{"formula": "W atom inserted into amorphous Si2N2O", "case": "EF at midgap", "xc": "PBEsol on r2SCAN geometries", "remark": "not checked against measurements; a learned potential made the glass; no lower charge was tried; the guest binds to a flaw of the glass in some cells", "lowest-energy charge state [e]": 0.00}
{"formula": "Ir(111) + 23.6 O/nm² (adsorbed on the bare surface)", "case": "0.76 nm² supercell", "xc": "r2SCAN+rVV10", "remark": "a rebuilt layer, which a real surface needn't reach; from a provisional projection; r2SCAN+rVV10's magnetism here may be an artefact", "mean ICOHP per O-Ir bond, added O with 2 Ir neighbors [eV]": -5.60, "mean oxygen–iridium bond order (ICOBI) for added oxygen bound to 2 Ir": 0.69}
{"formula": "Ge(SiH3)2(OH)-SiH3 + H2SO5 reaction in water (Ge–Si bond oxidation, cluster model of SiGe)", "case": "1 mol dm⁻³ preassociated etchant, 3 further water molecules treated explicitly, oxidation in one elementary step", "xc": "LC-ωPBE-D3(BJ)/SMD//B3LYP-D4", "remark": "this method missed its lab check; ωB97M-V's barriers for Ge and SiGe are far above those from measured etch rates", "ΔG‡(25 °C, largest rise from reactants or any earlier minimum) [kJ mol⁻¹]": 93.5, "decadic logarithm of the Eyring–Polanyi rate per bond in s⁻¹ at 25 °C with the pre-formed etchant complex at 1 mol dm⁻³": -3.6}
{"formula": "amorphous indium-gallium oxide (1:2 In:Ga)", "case": "Ga atom (bonded to 5 O at 1.88 to 2.06 Å), pristine structure from quench run 7", "xc": "LAK on r2SCAN geometries", "remark": "such values missed their lab check; a learned potential made the glass", "NQCC C_Q for Ga-71 [MHz]": 15.6}
{"formula": "Ge", "case": "(C(Ge)–V(Ge)) defect complex, charge-state-specific ground-state geometry", "xc": "DFT-r2SCAN", "algebraically smallest eigenvalue of Pij, the elastic dipole tensor, in the -2 charge state with EF at the valence-band edge (positive if the crystal expands) [eV]": -21.7, "P2 (principal elastic dipole components ordered P1 ≤ P2 ≤ P3, positive = expansive), q = -2, EF = E_VBM [eV]": -13.7, "maximum principal elastic dipole, charge -2, EF − E_VBM = 0 (positive for expansion) [eV]": -7.3}
{"formula": "initially clean GaN(10-10) with 3.0 nm⁻² of N replaced, each by 3 F", "case": "0.99 nm² supercell", "xc": "r2SCAN+rVV10", "remark": "from a provisional projection", "⟨ICOHP⟩ of intact Ga–N back bonds, before modification, surface Ga sites taking up 1 added F [eV]": -5.92, "⟨ICOHP⟩ of intact Ga–N backbonds, after modification, surface Ga with 1 added F [eV]": -5.98}
{"formula": "Ir in place of one Al atom 4.2 Å below the Al/Ru-terminated RuAl(110) surface", "xc": "rev-vdW-DF2", "remark": "this method missed its lab check on pure metals", "E_sub (Ir replacing Al, solid Ir and Al as references) [eV]": 2.06}
{"formula": "N2H4 adsorbed on the MeCp-precovered Rh(211) surface (1.7 MeCp/nm²)", "case": "supercell area of 1.78 nm²", "xc": "r2SCAN+rVV10//rev-vdW-DF2", "remark": "the same calculation in rev-vdW-DF2 missed its lab check on clean surfaces; the layer has a lower arrangement that the search missed; the slab's lower magnetic state isn't used; the clean surface's cell may differ in width", "change in adsorption energy relative to the clean surface (positive = weaker binding) [eV]": 0.30}
{"formula": "the reaction NH2* + O* → NH* + OH* on Si-terminated Mo5Si3(110)", "xc": "r2SCAN+rVV10//rev-vdW-DF2", "remark": "the same calculation in rev-vdW-DF2 missed its lab check", "activation energy relative to the separately adsorbed reactants [eV]": 1.96}
{"formula": "aqueous cleavage of the Si-O bond of Si(OH)3-OH by water (helped by ethylenediamine)", "case": "with 3 extra explicit water molecules and 1 M etchant, via an associative route", "xc": "ωB97M-V/C-PCM//B3LYP-D4", "remark": "this method missed its lab check", "ΔG‡(25 °C, largest rise from reactants or any earlier minimum) [kJ mol⁻¹]": 54.4, "log10(k_Eyring/s⁻¹) per bond at 25 °C with 1 mol/L etchant": 3.3}
{"formula": "protolytic elimination of HF from PtF6 + HI to form PtF5I in the gas phase", "xc": "PBE0-D3(BJ)//ωB97X-D3(BJ)", "remark": "the same calculation in ωB97M-V missed its lab check on activation energies; one step's saddle wasn't found in DFT; strong spin-orbit coupling is left out", "relative enthalpy of the triplet transition state for step 2 of 2 at 298 K (separated reactants = 0) [kJ mol⁻¹]": -141.8}
{"formula": "amorphous SiO2 of ordinary density, built by bond switching", "case": "one HF molecule, at one cell's bottleneck, in a ring of 8 Si and 8 O atoms, centred 2.02 Å from the nearest atom of the undisturbed glass, closest contact H to O 1.50 Å, at the transition state", "xc": "r2SCAN+rVV10", "remark": "the glass is a bond-switching model", "largest harmonic wavenumber of the guest species with the host immobilized [cm⁻¹]": 3440, "2nd highest guest harmonic frequency in the frozen-host approximation [cm⁻¹]": 890, "3rd highest harmonic vibrational wavenumber of the guest in the rigid glass [cm⁻¹]": 670, "4th highest harmonic frequency of the guest (host atoms fixed) [cm⁻¹]": 340, "5th highest harmonic frequency of the guest (host atoms fixed) [cm⁻¹]": 150}